{"compound": "α-cristobalite SiO2(101) surface with a single-silanol density of 4.9 nm⁻²", "system": "reaction O-WCl4* + BEt3 → O-WEtCl3* + BEt2Cl (ligand swap with a co-reactant; following O-H* + WCl5 → O-WCl4* + HCl; the grafted W is bonded to one O and one OH of the surface), surface cell area 1.63 nm²", "method": "RPBE//r²SCAN+rVV10", "remark": "not checked against measurements; the reference surface relaxed to a lower form", "activation energy with respect to the adsorbed reactant [eV]": 0.97, "ETS relative to separated reactants [eV]": 1.33, "energy barrier of the reverse surface reaction, from adsorbed products [eV]": 0.72, "energetic span δE, max(Ej − Ei) with state j after state i, desorption included [eV]": 1.33}